InAlSe2 [#31] / HSE03 / calculated band-gap energy: 1.48 eV
GaSnBi [#107], (110) surface, 12.2-Å-thick slab / r2SCAN+SOC / calculated band-gap energy: 0.00 eV
LaLuO3 [R-3] / DSH / calculated band-gap energy: 6.51 eV; vs experiment: LaLuO3 (perovskite, Pnma): optical gap 5.6 eV
BaPbF6 [#148], (11-20) surface, 11.1-Å-thick slab / sX-LDA / calculated band-gap energy: 5.30 eV